beta-Si3N4, P_Si–O_i complex, charge 0, spin 1/2, about Cs symmetry, nucleus: N with 3 Si at 1.73 Å, 2.8 Å from the atom with the most spin, mean of 2 alike / PBEsol on HSE06 geometries / ¹⁴N isotropic hyperfine coupling constant: 0.73 MHz / axial part b of the ¹⁴N hyperfine interaction (A∥ = a_iso + 2b): 1.28 MHz / ¹⁴N nuclear quadrupole coupling constant: -2.14 MHz / net spin within the atom's Voronoi cell: 0.020 electrons